Calculated properties

At the PBEsol level, Hf2CN [R-3m] shows a density of states within about 0.4 eV of the Fermi level of 0.218 states/eV per atom.
At the LDA level, Bi substituting for Ta in TaMoS3Se [P3m1] (1 in 4) shows a density of states within about 0.4 eV of the Fermi level of 0.209 states/eV per atom.
At the r2SCAN+D3(BJ) level, MoTaS2Se2 [R3m] shows a density of states within about 0.4 eV of the Fermi level of 0.332 states/eV per atom.
At the PBEsol level, P substituting for Sn (next to 1 Ge and 3 Sn) in SnGe3 [P3m1] (16.7% P) shows a density of states within about 0.4 eV of the Fermi level of 0.193 states/eV per atom.
According to PBEsol, a neutral Sn_{Ir} center (site 2 of 2) in SnIr3O8 [P2/m] (24-atom cell) has a density of states within about 0.4 eV of the Fermi level of 0.432 states/eV per atom.
According to r2SCAN, a neutral W vacancy in NbWS4 [P-6m2] (24-atom cell) has a density of states within about 0.4 eV of the Fermi level of 0.634 states/eV per atom.
According to LDA, a neutral Ba vacancy in BaAl4 [I4/mmm] (under +1.5% of biaxial strain in the (001) plane, 25-atom cell) has a density of states within about 0.4 eV of the Fermi level of 0.323 states/eV per atom.
At the PBEsol level, GaFe2O4 [Fd-3m] (remark: doubtful) shows a density of states within about 0.4 eV of the Fermi level of 0.417 states/eV per atom and a spin polarisation near the Fermi level of -82.73 %.
At the LDA level, a P_{Te} center (site 2 of 4) in WNbTe4 [Cm] (1 in 24) shows a density of states within about 0.4 eV of the Fermi level of 0.482 states/eV per atom.
According to GFN1-xTB (tight binding), P substituting for C (site 2 of 2) in Ge5C3 [Pmm2] (16.7% P) has a density of states within about 0.4 eV of the Fermi level of 0.171 states/eV per atom.
At the PBEsol level, Al12MoWTaZr [Pmm2] shows a density of states within about 0.4 eV of the Fermi level of 0.321 states/eV per atom and an energy of mixing from Ta2WMoAl12 and Zr2WMoAl12 in the Pmmm structure of -6.579 meV/atom.
According to WC, ε-Ti2N has a density of states within about 0.4 eV of the Fermi level of 0.522 states/eV per atom.